A defect pair of a S atom occupying an O lattice site and a Zr atom occupying a Hf lattice site in monoclinic hafnium oxide [No. 14] (minimum-energy configuration at every charge state) was studied in HSE (remark: not checked against measurements), where its relaxation volume in charge state -1 with the Fermi level at the valence band maximum equals 7.0 Å³ and its relaxation volume for q = -1, E_F at the CBM equals 6.9 Å³.